tetragonal CaIrAl4Si2 (P4/mmm, No. 123), substitutional magnesium on the calcium site, substitution level 1/4; r2SCAN+SOC; substitution energy E_sub: 2.2 eV